Q: What does DFT-HSE06 give for KNa4GaO4 in Pbca?
A: The calculated Eg^dir is 4.14 eV and the calculated E_gap with SO coupling is 4.14 eV.

Task: estimate the DFT-HSE06 result for VHP2O7 in No. 4.
Answer: calculated Eg^dir 3.18 eV